First-principles data

Calculations on BaUZrS6 (P-31c, no. 163) with r2SCAN+rVV10 yield a mean Bader charge on barium atoms of 1.58 e, a mean Bader charge on uranium atoms of 2.20 e, a mean Bader charge on zirconium atoms of 2.19 e and a mean Bader charge on sulfur atoms of -1.00 e.